Calculated properties

Sn3Ge2S5Se5 [Cm], 2D sheet, 2 layers | HISS (remark: doubtful) | valence band maximum below the vacuum level 6.4 eV
Pb2Sn2SSe3 [P4mm], (110) surface, 6.0 Å film | sX-LDA | calculated smallest direct gap 1.246 eV
Ag2CdSiS3Se [Cm], Sb_Se center, 1 in 4 | SevenNet-l3i5 (machine-learned potential) | substitution energy 1.3 eV
Mo4S5Se2Te [Pm], 2D sheet, 2 layers | r2SCAN+D3(BJ)-ATM+SOC | directionally averaged hole effective mass (harmonic mean) 1.549 m₀
(100)-oriented IrCoNi2Al4 surface [I4mm], 10.0 Å film | BEEF-vdW (remark: doubtful: it includes the strain energy of another functional's geometry) | surface formation energy 1.8 J/m²
(11-20)-oriented In2Ga2STe3 surface [R3m], 4.1 Å film | HSE06 | valence band maximum below the vacuum level 5.5 eV
(010)-oriented high-pressure orthorhombic FeP4 surface, 10.1 Å film | HISS | conduction band minimum below the vacuum level 3.5 eV
SrHf3As4 [P6_3/mmc], v_As⁰ center (next to 6 Hf), 48-atom cell, from the pure elements | PBEsol | formation energy 2.8 eV
(101)-oriented Ti3IrCo2 surface [P4/mmm], 8.4 Å film | PBEsol+DMFT | largest local d moment surviving at long times in the paramagnet 0.654 μB | largest equal-time local magnetic moment of any d shell 1.647 μB | m*/m_band 1.606
CaTiGe2O7 [C2], N substituting for O (site 2 of 4), 1 in 21 | r2SCAN | net spin magnetisation per cell 1 μB | maximum local spin moment 0.659 μB
Cd4ZnSTe4 [Cm], As_Te center (site 2 of 4), 1 in 12 | r2SCAN+SOC (remark: doubtful: it includes the strain energy of another functional's geometry) | substitution energy 1.4 eV
Pd5SnSe2, neutral Sn-on-Se antisite in a sheet, 32-atom cell, from the pure elements | HSE06 (remark: doubtful: it includes the strain energy of another functional's geometry) | formation energy 0.1 eV